First-principles data

* amorphous InGaZnO4 of low density (5.53 g/cm³), Zn atom (bonded to 4 O; 3.97 Å from the defect) at an O vacancy holding one H (charge +1; as H on metal; the missing O was bonded to 1 In and 2 Zn; nearest metals Zn at 1.5 Å, Zn at 1.6 Å, In at 2.5 Å, Ga at 2.9 Å and Zn at 3.4 Å): DFT (r2SCAN) (remark: not checked against measurements; a learned potential made the glass; without the cell's charged background, about 0.2 eV higher per unit of positive charge; with the core hole its sign may differ) initial-state ΔBE(Zn 1s) vs. the Zn mean in the defect-free film -0.44 eV, Zn 1s binding energy shift in the initial-state approximation, relative to the same atom without the defect -0.07 eV